1. Cs2AcLaTeS3 (Pm): BLYP theoretical band gap 2.08 eV
2. K3Rh3Te5Se (Cm): HSE06 theoretical band gap 1.11 eV
3. CsRbGeCl4 (I4mm), -1% uniaxial strain along [110]: HSE06 theoretical band gap 2.28 eV
4. Ge2S3 (R-3): HISS theoretical band gap 1.02 eV
5. PtIrNi2Al4 (Pmm2): r2SCAN theoretical band gap 0.00 eV
6. carbon monoxide (CO) (Pnma): HSE06+D3 theoretical band gap 7.57 eV
7. ZrVZn (P4/nmm), at 2.5 GPa: SG4 theoretical band gap 0.00 eV
8. skutterudite iridium triantimonide: sX-LDA theoretical band gap 0.00 eV
9. ThCdNAs (R-3m), +1.5% uniaxial strain along [11-20]: revPBE0+SOC theoretical band gap 1.62 eV
10. RbInSnBr6 (P312): HSE03 theoretical band gap 2.68 eV
11. ordered Mg0.5Cd0.5Se (P-4m2), on the lattice of MgCdS2: PBEsol theoretical band gap 1.70 eV
12. K2SCl4IBr (I4): PBEsol theoretical band gap 1.51 eV
13. Cs3SeO4H (P-43m): mBJ theoretical band gap 5.12 eV
14. Ca2GaGe (Amm2): HSE06 theoretical band gap 0.00 eV
15. Er3InO (Pm-3m): HSE06 theoretical band gap 0.00 eV
16. Cs2NaAsBr2Cl4 (I4/mmm): HSE06 theoretical band gap 3.61 eV
17. Hf2ZrS2Se4 (P3m1): MS1 theoretical band gap 0.65 eV
18. ZnAl (R-3m): WC theoretical band gap 0.00 eV
19. La3Sb2Se (P-3m1): HSE06 theoretical band gap 0.00 eV
20. AgCdSbO4 (I-4), on the lattice of AgZnSbO4: HSE06 theoretical band gap 1.80 eV
21. Sc2GeTe (R-3m): HSE06 theoretical band gap 0.00 eV
22. AcInSe2 (P21/m), on the lattice of AcInTe2: r2SCANh theoretical band gap 2.11 eV
23. HfZr2C2 (C2/m): HSE06 theoretical band gap 0.00 eV
24. ordered Ga0.2Al0.8N (I4/m), +1.5% uniaxial strain along [001]: HSE06 theoretical band gap 4.66 eV